r²SCAN run on Hf3B in Pnma finished: density = 12.67 g/cc, energy above the lowest-energy combination of other phases = 97 meV per atom, cohesion energy = 6.62 eV per atom, DOS at the Fermi level = 0.76 per eV per atom
GGA-PBEsol run on Ni23P6 in #225 finished: density = 8.02 g/cc, energy above the lowest-energy combination of other phases = 93 meV per atom, DOS at the Fermi level = 0.85 per eV per atom
r2SCAN+U+rVV10 run on potassium hexachloromanganate(II) (K4MnCl6) in #167 finished: density = 2.35 g/cc, energy above the lowest-energy combination of other phases = -8 meV per atom [lab value: density = 2.31 g/cm³ (chloromanganokalite, single crystal, natural mineral, specific gravity)]
r2SCAN+rVV10 run on WZr2O7 in #12 finished: density = 5.53 g/cc, energy above the lowest-energy combination of other phases = 164 meV per atom, cohesion energy = 7.08 eV per atom
r²SCAN run on Nb2InBaN5 in #194 finished: density = 5.94 g/cc, energy above the lowest-energy combination of other phases = 261 meV per atom, cohesion energy = 5.27 eV per atom
r²SCAN run on Be2Cu2GeO5 in #1 finished: density = 5.28 g/cc, energy above the lowest-energy combination of other phases = 109 meV per atom, cohesion energy = 5.14 eV per atom
r²SCAN run on CaRu2O5 in P21/c finished: density = 6.19 g/cc, energy above the lowest-energy combination of other phases = 55 meV per atom, cohesion energy = 5.30 eV per atom, DOS at the Fermi level = 0.27 per eV per atom
r²SCAN run on MnCuNdTe3 in #63 finished: density = 6.85 g/cc, energy above the lowest-energy combination of other phases = 62 meV per atom
r²SCAN run on TiPd2TlO5 in #65 finished: density = 7.82 g/cc, energy above the lowest-energy combination of other phases = 117 meV per atom, cohesion energy = 4.73 eV per atom, DOS at the Fermi level = 0.15 per eV per atom
r²SCAN run on In3O5 in #1 finished: density = 6.66 g/cc, energy above the lowest-energy combination of other phases = 85 meV per atom, cohesion energy = 4.33 eV per atom
r²SCAN run on GaMgAsPo in #160 finished: density = 5.41 g/cc, energy above the lowest-energy combination of other phases = 171 meV per atom, cohesion energy = 2.84 eV per atom
r2SCAN+U+rVV10 run on SnMnMg2O6 in #163 finished: density = 5.03 g/cc, energy above the lowest-energy combination of other phases = 8 meV per atom
r²SCAN run on V4Sr3O12 in #229 finished: density = 5.05 g/cc, energy above the lowest-energy combination of other phases = 109 meV per atom, cohesion energy = 5.94 eV per atom, DOS at the Fermi level = 0.23 per eV per atom
r²SCAN run on RuAg4O5 in #2 finished: density = 7.56 g/cc, energy above the lowest-energy combination of other phases = 31 meV per atom, cohesion energy = 3.64 eV per atom, DOS at the Fermi level = 0.24 per eV per atom
r2SCAN+rVV10 run on HfGa2ZnS6 in #12 finished: density = 4.44 g/cc, energy above the lowest-energy combination of other phases = 28 meV per atom, cohesion energy = 4.43 eV per atom
r²SCAN run on YAlB2O6 in #176 finished: density = 3.97 g/cc, energy above the lowest-energy combination of other phases = 23 meV per atom, cohesion energy = 6.87 eV per atom